DFT results

Task: estimate the r2SCAN+rVV10 result for triclinic CaCuInTe3 (calcium copper indium telluride) (P1).
Answer: density 5.51 g/cm³ and cohesive energy 3.49 eV/atom

Task: estimate the phonons at Γ and the response to a field (r2SCAN+rVV10) result for monoclinic SrBiSe2F (P2_1/m) (temperature: 900, bands: hse06, carriers: electrons, doping: 19).
Answer: polar phonon's effective energy 22 meV

Q: What does r2SCAN meta-GGA give for the (100) surface of SrTb2Se4 (Pnma)?
A: The surface energy is 0.5 J/m².

Task: estimate the HSE06+D3 result for rhombohedral LiAsO3 (R3c) (NSP calculation).
Answer: calculated band gap 3.8 eV

Q: What does r2SCAN+U give for monoclinic Ni3Mo2O8(TeO3) (C2/m)?
A: The density is 5.40 g/cm³ and the energy above competing phases is -4 meV/atom.

Task: estimate the r2SCAN meta-GGA result for tetragonal TaCo2Al5 intermetallic (I4/mmm).
Answer: phonon-limited resistivity at 300 K along the best direction in r2SCAN 14.32 μΩ cm, ratio of the highest to the lowest resistivity by direction in r2SCAN 1.26, phonon-limited resistivity at 77 K by Ziman's formula in r2SCAN 1.52 μΩ cm, rise of the phonon-limited resistivity with temperature at 300 K in r2SCAN 0.410 % per K, Drude lifetime of the electrons at 300 K in r2SCAN 88.6 fs and plasma energy in r2SCAN 1.82 eV

Q: What does r2SCAN+U give for monoclinic Mn5O8 (manganese oxide) (C2/m)?
A: The free path beyond which half of the heat is carried at 300 K by the Boltzmann equation in r2SCAN+U is 50.9 nm and the share of the heat-carrying phonons' scattering that is by four-phonon collisions at 300 K by the Boltzmann equation in r2SCAN+U is 4.8 %.

Q: What does r2SCAN meta-GGA give for TlWSbO6 (Ima2)?
A: The formation energy is -1.8 eV per atom.

Task: estimate the r2SCAN+rVV10 result for rhabdophane-type CePO4 (remark: the magnetic order is undecided).
Answer: largest atomic moment 0.95 μB, magnetisation 0.04 T and lead of parallel spins over the best other order 0.0 meV per magnetic atom

Q: What does r2SCAN meta-GGA give for monoclinic Pd6Au3In intermetallic (P2_1/m)?
A: The shear modulus is 35 GPa and the Young's modulus is 99 GPa.

Q: What does PBEsol+U+V give for Cu3ZnV4O14 (P1) (element: Cu)?
A: The mean U by linear response is 9.73 eV, the mean V to the ligands by linear response is 1.31 eV and the d share of the valence-band top by PBEsol+U+V is 4 %.

Task: estimate the r2SCAN+rVV10 result for a monoclinic Tl2HfSeS2(001) slab (P2_1/m).
Answer: ionization potential 4.3 eV

Task: estimate the r2SCAN meta-GGA result for the (100) surface of Hg3BeTe4 (P-43m).
Answer: surface energy 0.2 J/m²

Q: What does r2SCAN meta-GGA give for the (100) surface plane of tetragonal Hf3Ir intermetallic (I-42m)?
A: The work function is 3.7 eV.

Task: estimate the Boltzmann equation in r2SCAN+rVV10 result for rhombohedral K3SbSe4 (R3c).
Answer: share of the lattice thermal conductivity that is tunnelling between modes at 300 K by the Boltzmann equation in r2SCAN 47.98 %, ratio of the best direction's lattice thermal conductivity to the worst's at 300 K by the Boltzmann equation in r2SCAN 1.10, lattice thermal conductivity in its worst direction at 300 K by the Boltzmann equation in r2SCAN 0.32 W/(m K), mean width of the phonons, as a share of their frequency, at 300 K by the Boltzmann equation in r2SCAN 6.55 % and mean lattice thermal conductivity at 300 K by the Boltzmann equation in r2SCAN 0.34 W/(m K)

Q: What does phonons alone in r2SCAN, at 300 K give for cubic Y4PtAg3 intermetallic (Im-3m)?
A: The mean free path of electrons at 300 K is 5.93 nm.